DFT results

transition-state theory on HSE06-D3(BJ)//r²SCAN+rVV10 run on amorphous HfO2 with 6.7 OH per nm², reaction C8H11O2Si* + H2O → C8H12O3Si + H* at a full inhibitor layer of trimethoxy(phenyl)silane (bound by SiPh(OMe)3 + H* → SiC8H11O2* + CH4O; 2.5 per nm²), 1.19 nm² cell, gas at 10 Pa (remark: r2SCAN+rVV10 missed its lab check on layers' densities and losses; a higher saddle may lie on the way; one patch of a glass that a learned potential made; with estimated vibrations) finished: log10 of the rate constant of the reaction from the adsorbed state in s⁻¹ (250 °C) = 0.6
transition-state theory on ωB97M-V//r²SCAN+rVV10 run on a-Si3N4 surface bearing 4.3 NH2 groups and 4.3 NH groups per nm², reaction [C9H21NO3Si]H* + Ru(EtCp)2 → [C9H21NO3Si]Ru(EtCp)* + EtCpH (Ru(EtCp)2 = bis(ethylcyclopentadienyl)ruthenium) at a full inhibitor layer of (3-aminopropyl)triethoxysilane (bound by APTES → SiC9H22NO3* + H*; 1.7 per nm²), 1.16 nm² slab cell, gas phase at 10 Pa (remark: not checked against measurements; a spectator ligand has slipped on or left its metal; an unconfirmed saddle; its edge-sharing tetrahedra may be unusually reactive; one patch of a glass that a learned potential made; the reference layer relaxed to a lower form; the slab has a lower form; with estimated vibrations) finished: log10 of the rate constant of the reaction from the adsorbed state in s⁻¹ (250 °C) = -27.5
transition-state theory on optB88-vdW//r²SCAN+rVV10 run on amorphous SiO2 surface with an OH density of 4.1 nm⁻² and chemisorbed O-Co(C5H5)* formed when cobaltocene reacts at O-H* and releases CpH, reaction Co(C5H5)* + H2 → CoH(C5H5)* + H* (with that H on an atom that held the fragment), 1.45 nm² slab cell, gas phase at 10 Pa (remark: not checked against measurements; a spin crossing wasn't calculated; an unconfirmed saddle; one patch of a glass that a learned potential made; the precursor's own reaction is doubtful; the slab has a lower form; with estimated vibrations) finished: log10 of the rate constant of the reaction from the adsorbed state in s⁻¹ (250 °C) = 1.7
transition-state theory on optB88-vdW//r²SCAN+rVV10 run on clean W(110), reaction [C8H20NSi]* + Hf(NMe2)4 → NMe2* + [C8H20NSi]Hf(NMe2)3* (Hf(NMe2)4 = tetrakis(dimethylamido)hafnium) at a full inhibitor layer of (tert-butyl)(dimethylamino)dimethylsilane (bound by SiMe2(tBu)(NMe2) → SiC8H20N* + ½ H2; 2.0 per nm²), 1.48 nm² slab cell, gas phase at 10 Pa (remark: not checked against measurements; from a constrained structure, not a true saddle; with estimated vibrations) finished: log10 of the rate constant of the reaction from the adsorbed state in s⁻¹ (250 °C) = -31.0